DFT results

- Y3Au2Zn3 (space group No. 63): r2SCAN+SOC (remark: doubtful: it includes the strain energy of another functional's geometry) formation energy -0.7 eV atom⁻¹
- hafnon (HfSiO4), K dopant on a Hf site (KHf), sublattice concentration 1/8: PET-OMat-S (machine-learned potential) energy of substitution 14.0 eV